Simulation summary

adsorbate-free cubic-phase TaN(100) with structural distortion, surface Ta atom (bonded to 5 N, and to Si of the adsorbate; 0.6 Å below the adsorbate-free surface's top heavy atom) beside intact adsorbed SiCl4, coverage 0.65 per nm² | r²SCAN+rVV10 (remark: the thin slab distorts; the surface is metastable, as it has a lower form; partly dissociated, with a bond stretched by over 18%; at best metastable, as a reacted form is lower) | minimum Ta–N bond length 2.16 Å | max. Ta-N bond distance 2.34 Å | surface–adsorbate Ta–Si bond length 2.80 Å